Q: What does PBEsol give for Sc-doped BaZrO3 perovskite with 1 Sc on Zr sites and 1 interstitial hydrogen per 8 f.u. (unstressed, most stable arrangement identified, Pm space group, pseudo-cubic notation with a ≤ b ≤ c) (remark: not checked against measurements; includes local shifts around the defects)?
A: The mean polar off-centring of zirconium along the a axis is 0.002 Å, the mean Zr polar displacement ⟨ub⟩ is 0.021 Å, the site-averaged Zr polar displacement δc is 0.000 Å and the formal-charge ionic polarization is 0.7 μC/cm2.

Task: estimate the LDA result for perovskite BaZrO3 with 1 Bi_Ba and 1 Li_Ba substitutions in 8 formula units (most favorable arrangement found, cell and ions relaxed, space group P4mm, referred to pseudo-cubic axes a ≤ b ≤ c) (remark: not checked against measurements; includes local shifts around the defects).
Answer: mean polar off-centring of zirconium along the a axis 0.000 Å, mean Zr polar displacement ⟨ub⟩ 0.000 Å and site-averaged Zr polar displacement δc 0.101 Å